Calculated properties

compound  space group  case  method  remark  result  measured
Li2ZrMoO6  #146  -  r2SCAN+U  -  shear modulus μ 66 GPa; tensile modulus 164 GPa  -
Y2CS  #227  -  hybrid DFT (HSE06)  -  formation energy from the elements -1.44 eV per atom  -
Ag3Ge5P6  #217  -  hybrid DFT (HSE06)  -  computed E_gap 0.91 eV  band gap = 0.76 eV (single crystal, p-type)
AlSiP  #156  -  DD-r2SCANH  -  smallest vertical gap relative to the band gap E_g, both from DD-r2SCANH 1.04 eV  -
NaLuCd2Te4  #164  bands: hse06, direction: fastest, kelvin: 300, field: 100, length: 50  ensemble Monte Carlo (on r2SCAN's valleys corrected by HSE06)  -  peak drift velocity v_p of electrons 0.65 10⁷ cm/s; field required for 90% of maximum electron velocity 73 kV/cm; v_drift (electrons, F = 100 kV/cm) 0.65 10⁷ cm/s; average electron energy at 100 kV/cm 0.271 eV; electron v_avg from x = 0 to 50 nm under an applied field of 100 kV/cm 0.75 10⁷ cm/s; electron drift mobility in the field direction from Monte Carlo simulation 90 cm²/(V s)  -
SnB2O5  #14  -  hybrid DFT (HSE06)  -  cell volume per atom 8.4 Å³ per atom  -
Li4Al2Ti5Nb4O25  P1  -  DFT (r2SCAN)  -  ion-clamped dielectric constant 4.77; lowest optical phonon frequency 54 cm^-1; frequency of the highest optical mode at the Γ point (LO–TO splitting included) 1015 cm^-1; largest principal refractive index 2.23; maximum principal-axis Born charge Z* for Nb 9.93 e  -
RbNaMgSb  #129  -  DFT (r2SCAN)  -  volumetric mass density 2.90 g/cm³; energy relative to competing phases 47 meV/atom; cohesive energy 2.03 eV per atom; D(E_F) 0.15 per eV per atom  -
RbSb3Se5  #14  -  DD-RSH-CAM with spin-orbit coupling  -  computed E_gap 1.81 eV  -
Sr2CoTeO6  P21/c  -  r2SCAN+U  -  computed smallest direct band-gap energy E_g,dir 2.49 eV; computed E_g (with SOC) 2.49 eV  -
elpasolite Cs2KCrF6 (110)  -  -  DFT (r2SCAN)  -  surface energy per unit area 0.41 J m⁻²  -
MnAg3 (100)  #65  -  DFT (r2SCAN)  -  surface energy per unit area 1.13 J m⁻²  -
Nb6IrSi (211)  #210  -  DFT (r2SCAN)  -  surface energy per unit area 2.46 J m⁻²  -
RbPrSiSe4  #4  -  r2SCAN+rVV10  4f moments left out  magnetic moment per atom 0.00 Bohr magnetons per atom  -
AgScSi2O6  #15  -  DFT (r2SCAN)  -  volumetric mass density 4.33 g/cm³; energy relative to competing phases 6 meV/atom; cohesive energy 6.14 eV per atom  -
KGaV2O7  #4  -  r2SCAN+U  -  4-phonon to total scattering rate ratio τ_4ph⁻¹/τ_tot⁻¹ for heat-carrying modes (phonon BTE, r2SCAN+U, 300 K) 28.6 %  -
TiMo2 (01-12)  #164  -  r2SCAN+rVV10  -  workfunction 4.12 eV  -
K2Mg3Te4  #1  -  r2SCAN+rVV10  -  static dielectric constant ε_0 8.8  -
CsCr3S3  #69  -  DFT (r2SCAN)  -  largest local moment 3.00 Bohr magnetons; magnetization 0.00 T; magnitude of the spin polarization at the Fermi level 0.00 %; ferromagnetic stabilization energy relative to the lowest competing magnetic order -429 meV per magnetic atom  -
CaB2C14 (010)  #35  -  DFT (r2SCAN)  -  surface energy per unit area 0.44 J m⁻²  -
Ti3CN2  Immm  -  DFT (r2SCAN)  -  volumetric mass density 5.25 g/cm³; energy relative to competing phases -1 meV/atom; cohesive energy 6.86 eV per atom; D(E_F) 0.36 per eV per atom  -
La2Bi3Te  P4mm  -  r2SCAN+rVV10  the magnetic order is undecided  largest local moment 0.17 Bohr magnetons; magnetization 0.00 T; magnitude of the spin polarization at the Fermi level 0.00 %; ferromagnetic stabilization energy relative to the lowest competing magnetic order -19 meV per magnetic atom  -
CaFeH3  #221  -  DFT (r2SCAN)  -  magnetic moment per atom 0.20 Bohr magnetons per atom  -
ScHfB4  Immm  spin-orbit: if heavy  the Boltzmann equation for a metal (on r2SCAN's electron-phonon coupling, with PBEsol's spin-orbit correction)  -  phonon-limited electrical resistivity at 300 K (r2SCAN, including any spin-orbit correction) 6.92 μΩ cm; phonon-limited resistivity at 300 K along the most conductive direction (r2SCAN, with any spin-orbit correction) 6.82 μΩ cm; resistivity anisotropy ρ_max/ρ_min (r2SCAN, with any spin-orbit correction) 1.04; electron mean free path λ at 300 K (r2SCAN, with any SOC correction) 20.7 nm; r2SCAN Drude scattering time τ of electrons at 300 K, including any SOC correction 24.4 fs; line resistivity at 8 nm linewidth and 300 K (square cross-section, r2SCAN with any spin-orbit coupling correction) 17.4 μΩ cm  -